First-principles data

When a neutral Br-on-Cl antisite (Br_Cl) in rhombohedral RbBrCl2 [R-3m] (48-atom cell, μi = μi(pure element)) is calculated with mBEEF (remark: doubtful: it includes the strain energy of another functional's geometry), the ΔEf is 0.34 eV.
When a neutral In vacancy (site 4 of 5) in In5PAsSb3 [Imm2] (30-atom cell, from the pure elements) is calculated with DFT-LDA (remark: doubtful: it includes the strain energy of another functional's geometry), the ΔEf is 3.10 eV.
When a neutral Si vacancy (V_Si) in tetragonal GeSiO4 [P-421m] (24-atom cell, μi = μi(pure element)) is calculated with DFT (PBEsol), the ΔEf is 14.34 eV.
We ran MACE-MPA-0 (machine-learned potential) on a neutral Y-on-Ga antisite (Y_Ga) in orthorhombic YGa2AlN4 [Pmm2] (32-atom cell, μi = μi(pure element)) and found that its ΔEf is -1.68 eV.
We ran DFT-LDA on a neutral As vacancy (V_As) (site 3 of 6) in triclinic InGa3Al2As6 [P1] (24-atom cell, μi = μi(pure element)) (remark: doubtful: it includes the strain energy of another functional's geometry) and found that its ΔEf is 3.30 eV.
When a neutral In-on-Sc antisite in ScRhIn5 [P4/mmm] (28-atom cell, from the pure elements) is calculated with r2SCAN meta-GGA, the ΔEf is 2.69 eV.
We ran TM on a neutral Al vacancy (V_Al) in orthorhombic In3AlAs2Sb2 [Pmm2] (32-atom cell, μi = μi(pure element)) (remark: doubtful: it includes the strain energy of another functional's geometry) and found that its ΔEf is 2.50 eV.
When a neutral Co vacancy (V_Co) (14-fold site) in monoclinic Ti5Co6Cu [C2/m] (24-atom cell, μi = μi(pure element)) is calculated with r2SCAN meta-GGA, the ΔEf is 0.90 eV.
When the neutral P self-interstitial (P_i) in trigonal In3P2Sb [P3m1] (48-atom cell, μi = μi(pure element)) is calculated with vdW-DF2 (remark: doubtful: it includes the strain energy of another functional's geometry), the ΔEf is 3.24 eV.
We ran MACE-MPA-0 (machine-learned potential) on a neutral Pd vacancy (V_Pd) (5-fold site) in tetragonal Ba2CaPd3Bi4 [P-4m2] (30-atom cell, μi = μi(pure element)) and found that its ΔEf is 0.78 eV.
We ran DFT-LDA on a neutral Cu vacancy (V_Cu) in orthorhombic CuAlSeTe [I212121] (32-atom cell, μi = μi(pure element)) (remark: doubtful: it includes the strain energy of another functional's geometry) and found that its ΔEf is 0.17 eV.
We ran DFT (PBEsol) on a neutral Ba vacancy (V_Ba) (10-fold site) in triclinic Ba2GaSnAs [P-1] (30-atom cell, μi = μi(pure element)) (remark: doubtful: a label or description may not fit the structure that was computed) and found that its ΔEf is 3.94 eV.
We ran WC on a neutral O vacancy (site 3 of 4) in Na4TiO4 [P-1] (36-atom cell, from the pure elements) (remark: doubtful: it includes the strain energy of another functional's geometry) and found that its ΔEf is 6.01 eV.
When a neutral In vacancy (V_In) in tetragonal InAs [P42/mnm] (32-atom host supercell, In-rich regime) is calculated with r2SCAN meta-GGA (remark: doubtful), the ΔEf is 3.84 eV.
When a neutral Ge interstitial in SnGe13 [Imm2] (28-atom cell, Sn-rich) is calculated with vdW-DF3-opt2 (remark: doubtful: it includes the strain energy of another functional's geometry), the ΔEf is 3.28 eV.
When a neutral Cu-on-Ge antisite in Rh2CuGe [Fm-3m] (32-atom cell, from the pure elements) is calculated with DFT-LDA (remark: doubtful: it includes the strain energy of another functional's geometry), the ΔEf is 1.84 eV.
We ran GAM on the neutral Te self-interstitial (Te_i) in orthorhombic MgCdZn4Te6 [Pmm2] (24-atom cell, μi = μi(pure element)) (remark: doubtful: it includes the strain energy of another functional's geometry) and found that its ΔEf is 2.80 eV.
We ran HSE06 hybrid DFT on a neutral Sb-on-Al antisite (Sb_Al) in orthorhombic InAlBSb3 [Imm2] (30-atom cell, μi = μi(pure element)) (remark: doubtful: it includes the strain energy of another functional's geometry) and found that its ΔEf is 2.31 eV.
We ran optB88-vdW on a neutral Rh-on-Ir antisite (Rh_Ir) in tetragonal Ti2IrRh9 [P4/mmm] (48-atom cell, μi = μi(pure element)) (remark: doubtful: it includes the strain energy of another functional's geometry) and found that its ΔEf is -0.01 eV.
We ran PET-OMAD-S (machine-learned potential) on a neutral Si vacancy (V_Si) (next to 4 C) in tetragonal Si2C [I-4m2] (54-atom host supercell, Si-rich regime) and found that its ΔEf is 3.44 eV.
When the neutral Sb self-interstitial (Sb_i) in monoclinic In3AsSb2 [Cm] (24-atom cell, μi = μi(pure element)) is calculated with vdW-DF2 (remark: doubtful: it includes the strain energy of another functional's geometry), the ΔEf is 3.69 eV.
We ran r2SCAN meta-GGA on the neutral Sr self-interstitial (Sr_i) in trigonal SrCuTeO6 [P312] (27-atom cell, μi = μi(pure element)) and found that its ΔEf is -6.65 eV.
When a neutral Al vacancy (V_Al) (next to 6 Ni) in trigonal HfNiAuAl [P-3m1] (32-atom cell, μi = μi(pure element)) is calculated with DFT (PBEsol), the ΔEf is 3.61 eV.
We ran MACE-MPA-0 (machine-learned potential) on neutral H at an interstitial site (H_i) in triclinic Ta3Ti2VC6 [P-1] (24-atom cell, μi = μi(pure element)) and found that its ΔEf is 0.89 eV.